r²SCAN run on monoclinic Ni-Pt compound NiPt (space group P2/m) finished: bulk modulus = 221 GPa